Computed values

| compound | space group | system | functional | remark | result |
|---|---|---|---|---|---|
| monoclinic HfO2 | P21/c | Mg on Hf's site next to Nb on Hf's site, charge -1, atom: O with 1 Nb at 1.87 Å, 1 Hf at 2.08 Å and 1 Mg at 2.27 Å, 1.9 Å from the defect | HSE06 ΔSCF on r2SCAN geometries | such values missed their lab check | O 1s binding energy shift with respect to the corresponding site in the pristine bulk -0.08 eV; O 1s BE shift referenced to the mean over O sites in the pristine host -0.34 eV |
| [ReO$_3$(H$_2$PO$_4$)(H$_2$O)$_2$] in aqueous solution | - | distorted octahedral, singlet, ligand bound by 1 phosphoryl O, protonated at phosphoryl O ×2; ligand, in any protonation state: phosphate | B3LYP-D4/C-PCM with no outer waters | - | O-H bond distance (most positive H) 0.975 Å; zero-point vibrational energy 262.8 kJ/mol; coordination number of rhenium 6 |
| aqueous cleavage of the Ge-Ge bond of GeH-Ge at a corner of a ten-atom cage cut from germanium and capped with H, as on a (111) face (a cluster model of germanium) by water | - | in neat water with 3 additional explicit waters, direct route without adduct formation | ωB97M-V/SMD//B3LYP-D4 | this method missed its lab check; no saddle was found, so a constrained structure stands in for it | TS1 Gibbs energy minus the sum of the isolated reactant Gibbs energies (Ge-O formation, Ge-Ge scission, T = 25 °C) 162.0 kJ/mol |
| amorphous In-Ga-Zn oxide (In:Ga:Zn = 5:1:6) | - | O atom (of those within 4 Å) whose 1s level changes most at an O vacancy (charge +2) | r2SCAN with half a core hole | such values missed their lab check; a learned potential made the glass; some sites aren't minima in HSE06; some sites include a lasting rearrangement of the glass | edge-onset shift ΔE in the O K-edge absorption spectrum versus the same atom in the defect-free host, highest of 28 sites 0.35 eV; 1σ(ΔE$_{onset}$) for O K-edge absorption over 28 sites 0.38 eV; shift in the O K-edge absorption threshold from that of the same atom with no defect, average of the 3 sites with bonds to 2 indium and 1 zinc atoms -0.49 eV; averaged shift in the absorption threshold energy of the O K edge relative to the same atom without the defect, 3 sites bonded to 4 In -0.79 eV; mean change in the O K-edge absorption threshold of each atom on introducing the defect, over the 5 O atoms bonded to 1 In, 1 Ga and 2 Zn -0.53 eV; shift in the O K-edge absorption threshold from that of the same atom with no defect, average of the 5 sites with bonds to 1 indium and 3 zinc atoms -0.21 eV |
| gaseous Sc(NEtMe)2 | - | name: bis(ethylmethylamido)scandium | ωB97M-V//ωB97X-D3(BJ) | not checked against measurements | AIE (cation rearranges) 4.80 eV |
| the gas-phase abstraction AlF3 + GeH3 → AlF2 + GeH3F | - | - | ωB97M-V//ωB97X-D3(BJ) | this method missed its lab check on activation energies; the saddle lies below the separated products | H(TS) − H(separated reactants) at 298 K on the doublet (S = 1/2) surface 62.8 kJ/mol |
| gaseous AlEt2 | - | name: diethylaluminium | G0W0@ωB97X-D3(BJ)//ωB97X-D3(BJ) | not checked against measurements | electron binding energy of occupied level 13, numbered downward from the highest with degenerate levels taken together 20.2 eV; electron binding energy of occupied level 14, numbered downward from the highest with degenerate levels taken together 23.7 eV |
| gaseous MoO2 | - | name: molybdenum dioxide | CCSD(T)//ωB97X-D3(BJ) | - | adiabatic EA 2.07 eV |
| an SnS-type monolayer of Sn2SSe (Sn and S above, Sn and Se below) | - | in a form with the polar displacement along the diagonal, on its own relaxed lattice | r2SCAN+rVV10 | not checked against measurements | relative energy (polar phase set to zero) 29.51 meV per 4-atom cell |
| W(100) surface carrying 15.0 adsorbed fluorine atoms per nm², with no termination before adsorption | - | reaction HF(g) → F(surface) + 1/2 H2(g), lateral cell area of 0.80 nm² | r2SCAN+rVV10 | this method missed its lab check; r2SCAN+rVV10's magnetism here may be an artefact | cumulative average reaction energy up to this coverage, starting from zero -1.68 eV |
| a-Ta$_2$O$_5$ (4.7 OH/nm²) | - | Si atom (in C3H9Si; bonded to 3 C, and to O of the surface) of reacted SiMe3Cl (split into C3H9Si (on O) and Cl (with no bond to the surface)), adsorption density 0.79 nm⁻² | HSE06 ΔSCF on r2SCAN+rVV10 geometries | its lab check passed, but had no case like this; one small patch, and a learned potential made the glass; the surface is metastable, as it has a lower form; other products may be lower | Si 2p3/2 core-level binding energy (CLBE, from the surface's pre-adsorption vacuum level, aligned to one measured peak) 105.03 eV |
| ordered Hf$_{0.5}$Zr$_{0.5}$O$_2$ | Pc | V$_{Hf}$ center, total spin moment of 1 μB in the -3 charge state and 0 μB in the -4 charge state | DD-r2SCAN + one-dimensional multiphonon theory with HSE06 coupling | one charge is never the lowest (negative U); the carrier changes its orbital on the way; the host also self-traps holes; from an extrapolated curve; near or past the s-wave limit, so it only shows fast capture; such values missed their lab check badly, and real capture can be far faster | direct non-radiative multiphonon capture cross-section for holes at 300 K, defect initially in charge state -4 2.2e-14 cm² |